HSE06 (partly with r2SCAN force constants) + T-matrix and Boltzmann transport run on Ga1 In1 O4 Zn1 [R3m, no. 160], Co_Zn center, ordered structural model, uncharged, 3 unpaired electrons per defect, orientation-averaged (remark: the same calculation in r2SCAN missed its lab check; leaves out scattering by the defect's spin or reorientation; the real, disordered material conducts heat much less well) finished: κ_L at room temperature with 1 × 10¹⁷ defects/cm³ = 24.6 W m⁻¹ K⁻¹, lattice thermal conductivity at room temperature for a defect concentration of 1 × 10¹⁸ cm⁻³ = 24.6 W m⁻¹ K⁻¹, phonon thermal conductivity at room temperature and a defect density of 1 × 10¹⁹ cm⁻³ = 24.6 W m⁻¹ K⁻¹, κ_L at room temperature with 1 × 10²⁰ defects/cm³ = 24.4 W m⁻¹ K⁻¹, κ_lat(300 K) at a defect concentration of 1×10²¹ cm⁻³ = 23.0 W m⁻¹ K⁻¹
r2SCAN + T-matrix and Boltzmann transport run on 3C-SiC, Pt_Si center, 1 × 10²⁰ cm⁻³ defects in the +1 charge state, 1 unpaired electron each, excluding scattering by free carriers (remark: this method missed its lab check on dopants that give free carriers; the defect's scattering is probably a little low; leaves out scattering by the defect's spin or reorientation; rough, as its electronic state depends on the k-points; sensitive to a small gap between the defect's levels) finished: lattice thermal conductivity (T = 300 K, boundary mean free path Λ_b = 20 nm) = 27.1 W m⁻¹ K⁻¹, lattice thermal conductivity (T = 300 K, boundary mean free path Λ_b = 100 nm) = 52.1 W m⁻¹ K⁻¹, lattice thermal conductivity (T = 300 K, boundary mean free path Λ_b = 1000 nm) = 69.2 W m⁻¹ K⁻¹
PBEsol (partly with r2SCAN force constants) + T-matrix and Boltzmann transport run on β-Ga2O3 [C2/m, no. 12], Si_O center, 3-coordinated O site next to two Ga_tet, uncharged, Si off-site in the optimized geometry, orientational average (remark: the same calculation in r2SCAN missed its lab check) finished: κ_L at room temperature with 1 × 10¹⁷ defects/cm³ = 17.0 W m⁻¹ K⁻¹, lattice thermal conductivity at room temperature for a defect concentration of 1 × 10¹⁸ cm⁻³ = 16.9 W m⁻¹ K⁻¹, phonon thermal conductivity at room temperature and a defect density of 1 × 10¹⁹ cm⁻³ = 16.4 W m⁻¹ K⁻¹, κ_L at room temperature with 1 × 10²⁰ defects/cm³ = 13.1 W m⁻¹ K⁻¹, κ_lat(300 K) at a defect concentration of 1×10²¹ cm⁻³ = 7.16 W m⁻¹ K⁻¹
PBEsol (partly with r2SCAN force constants) + T-matrix and Boltzmann transport run on zinc-blende GaAs, Pt_i center, charge state q = 0 (remark: the same calculation in r2SCAN missed its lab check; rough, as an atom is too loosely held to be harmonic) finished: κ_L at room temperature with 1 × 10¹⁷ defects/cm³ = 35.8 W m⁻¹ K⁻¹, lattice thermal conductivity at room temperature for a defect concentration of 1 × 10¹⁸ cm⁻³ = 34.7 W m⁻¹ K⁻¹, phonon thermal conductivity at room temperature and a defect density of 1 × 10¹⁹ cm⁻³ = 28.6 W m⁻¹ K⁻¹, κ_L at room temperature with 1 × 10²⁰ defects/cm³ = 14.3 W m⁻¹ K⁻¹, κ_lat(300 K) at a defect concentration of 1×10²¹ cm⁻³ = 4.40 W m⁻¹ K⁻¹
HSE06 (partly with r2SCAN force constants) + T-matrix and Boltzmann transport run on wurtzite ZnO [P63mc, no. 186], C_O center, q = +4, C relaxed into a vacancy–C_i-like complex, phonon–electron scattering omitted, n_def = 1 × 10^20 cm^-3, directional avg. (remark: the same calculation in r2SCAN missed its lab check on dopants that give free carriers; from a small supercell, whose images affect the defect strongly; rough, as an atom is too loosely held to be harmonic; the force constants are rough) finished: phonon thermal conductivity at room temperature with the defect's mass mismatch but unchanged force constants = 54.1 W m⁻¹ K⁻¹
PBEsol (partly with r2SCAN force constants) + T-matrix and Boltzmann transport run on Al1 Sb1 [F-43m, no. 216], Ge_Al center, 1E20 defects/cm3 of charge -1, Ge shifted off its lattice site (interstitial-like, adjacent vacancy), phonon scattering by carriers not included (remark: the same calculation in r2SCAN missed its lab check on dopants that give free carriers; from a small supercell, whose images affect the defect strongly) finished: phonon thermal conductivity at room temperature with the defect's mass mismatch but unchanged force constants = 34.2 W m⁻¹ K⁻¹
HSE06 (partly with r2SCAN force constants) + T-matrix and Boltzmann transport run on cubic diamond (C), Ca_C center, q = +2, 2S = 2, no scattering by free electrons or holes (remark: the same calculation in r2SCAN missed its lab check on dopants that give free carriers; leaves out scattering by the defect's spin or reorientation; may not be converged in the phonon mesh; rough, as it's largely extrapolated to long waves; rough, as its spin state depends on the k-points) finished: κ_lat(300 K) at a defect concentration of 1×10²¹ cm⁻³ = 121 W m⁻¹ K⁻¹
r2SCAN + T-matrix and Boltzmann transport run on diamond-cubic Ge [Fd-3m, no. 227], I_Ge center, net charge +1 per defect, number density 1 x 10^20/cm^3, scattering by free charge carriers excluded (remark: this method missed its lab check on dopants that give free carriers; rough, as its electronic state depends on the k-points; sensitive to a small gap between the defect's levels) finished: lattice thermal conductivity (T = 300 K, boundary mean free path Λ_b = 20 nm) = 6.00 W m⁻¹ K⁻¹, lattice thermal conductivity (T = 300 K, boundary mean free path Λ_b = 100 nm) = 10.1 W m⁻¹ K⁻¹, lattice thermal conductivity (T = 300 K, boundary mean free path Λ_b = 1000 nm) = 14.7 W m⁻¹ K⁻¹
r2SCAN + T-matrix and Boltzmann transport run on monoclinic HfO2 [P21/c, no. 14], Er_Hf center, direction-averaged, defect charge -1, carrier-phonon scattering not included (remark: this method missed its lab check on dopants that give free carriers; the defect's scattering is probably a little low; the host's anharmonic force constants fit less well than usual) finished: κ_L at room temperature with 1 × 10¹⁷ defects/cm³ = 13.0 W m⁻¹ K⁻¹, lattice thermal conductivity at room temperature for a defect concentration of 1 × 10¹⁸ cm⁻³ = 13.0 W m⁻¹ K⁻¹, phonon thermal conductivity at room temperature and a defect density of 1 × 10¹⁹ cm⁻³ = 13.0 W m⁻¹ K⁻¹, κ_L at room temperature with 1 × 10²⁰ defects/cm³ = 12.6 W m⁻¹ K⁻¹, κ_lat(300 K) at a defect concentration of 1×10²¹ cm⁻³ = 10.3 W m⁻¹ K⁻¹
r2SCAN + T-matrix and Boltzmann transport run on β-Si3N4, P_N center, N site (Wyckoff 6h), charge state -2, off-centre P, phonon scattering by free carriers excluded, 1×10²⁰ defects cm⁻³, averaged over directions (remark: this method missed its lab check on dopants that give free carriers; the defect's scattering is probably a little low; this method makes the pure crystal's conductivity far too high) finished: κ_lat at room temperature with the defect modeled as a pure force-constant perturbation = 91.4 W m⁻¹ K⁻¹
r2SCAN + T-matrix and Boltzmann transport run on zinc-blende BN, Zn_i center, electrically neutral, 1x10^20 defects/cc (remark: this method missed its lab check) finished: κ_lat at room temperature with defect-induced IFC changes alone (defect mass set to zero) = 250 W m⁻¹ K⁻¹